Simulation summary

Crystal	System	Theory	Remark	Result
H_i in amorphous SnO2	mean over samples	HISS + transition-state theory with r²SCAN prefactors	a learned potential made the glass; the activation energy is too high, to judge by measurements on In-Ga-Zn oxides	log10 of the defect's diffusivity in cm²/s (at 100 °C, Fermi level at the conduction band minimum, with trapping at charge -1) -19.8; log10 of the defect's diffusivity in cm²/s (at 200 °C, Fermi level at the conduction band minimum, with trapping at charge -1) -16.0; log10 of the defect's diffusivity in cm²/s (at 300 °C, Fermi level at the conduction band minimum, with trapping at charge -1) -13.5; log10 of the defect's diffusivity in cm²/s (at 400 °C, Fermi level at the conduction band minimum, with trapping at charge -1) -11.8
gaseous SiH3(iPr)	name: isopropylsilane	binary-encounter-Bethe (BEB) theory on G0W0 levels//ωB97X-D3(BJ)	not checked against measurements	electron-impact ionization rate coefficient (Maxwellian electrons, kT = 2 eV) 2.2e-16 m³/s; electron-impact ionization rate coefficient (Maxwellian electrons, kT = 3 eV) 2.2e-15 m³/s; electron-impact ionization rate coefficient (Maxwellian electrons, kT = 5 eV) 1.7e-14 m³/s; electron-impact ionization rate coefficient (Maxwellian electrons, kT = 10 eV) 9.3e-14 m³/s
hydroxylated (001) surface of anatase TiO2, bearing 4.7 terminal OH groups per square nanometre	reaction O-H* + SiH3(NiPr2) → O-SiH3* + HNiPr2 (first ligand exchange), 1.28 nm² cell	r²SCAN+rVV10	-	zero-point correction to the adsorption energy before reaction 0.00 eV; zero-point correction to the reaction energy (from the separated reactants to the separated products) 0.05 eV
CuCl(110) surface	ligand transfer Cl* + Al(CH3)3 → CH3* + AlCl(CH3)2, which hands CH3 to a top Cu atom (originally bonded to 3 Cl), 1.60 nm² cell	RPBE//r²SCAN+rVV10	not checked against measurements; the whole slab distorted, so it may not be the real surface	energy of the most strongly bound state found (relative to the separated reactants) 0.17 eV